Computed values

compound, case, theory, remark, result
C₂H₄* + O* → CH₂CH* + OH* on Ni(111), -, r2SCAN+rVV10//rev-vdW-DF2, not checked against measurements, "surface reaction energy ΔE, each adsorbate in its own cell 0.08 eV"
C2(ads) → 2 C(ads) on NiAl(110) (Al/Ni termination), -, optB88-vdW//rev-vdW-DF2, not checked against measurements, "surface reaction energy ΔE, each adsorbate in its own cell 0.33 eV"
surface reaction NH_ads → H_ads + N_ads on the Si termination of PtSi(011) (cell parameters b < a < c), -, optB88-vdW//rev-vdW-DF2, not checked against measurements; the surface itself rearranges, "surface reaction energy ΔE, each adsorbate in its own cell 0.62 eV"
the reaction Ti(C2H4)Cl3* → TiCl3* + C2H4* on Al-terminated γ-TiAl(110), -, optB88-vdW//rev-vdW-DF2, this method puts whole depositions too far uphill, "surface reaction energy ΔE, each adsorbate in its own cell 0.63 eV"
silicon-rich hydrogenated amorphous silicon nitride (SiN:H) with 13% H (modelled as Si52N56H16), "reaction Si-N + HF → Si-F + H-N of one molecule with one Si-N bond, at one 1.78 Å bond picked for a low transition state, with the attacked Si bonded to 3 N and 1 Si, and the leaving N to 3 Si at angles of 103° and 113° to the bond", r2SCAN+rVV10, this method missed its lab check on reaction energies; the glass is a bond-switching model; the attacked bond doesn't fully break, reaction energy relative to the gas-phase molecule and the pristine glass (negative = exothermic) -1.49 eV
"loss of one H atom from adsorbed CH₂CHCHCH to the Ru(0001) surface, leaving CHCHCHCH* and H*", -, optB88-vdW//rev-vdW-DF2, not checked against measurements, "surface reaction energy ΔE, each adsorbate in its own cell -0.28 eV"
the reaction CH3OH* → CH3* + OH* on Si-terminated C54-TiSi2(111), -, rev-vdW-DF2, not checked against measurements, "surface reaction energy ΔE, each adsorbate in its own cell -1.26 eV"
"loss of one H atom from adsorbed Ir(C₂H₅)Cl₂ to the Ir(111) surface, leaving Ir(C₂H₄)Cl₂* and H*", -, RPBE//rev-vdW-DF2, this method puts whole depositions too far uphill, "surface reaction energy ΔE, each adsorbate in its own cell -0.11 eV"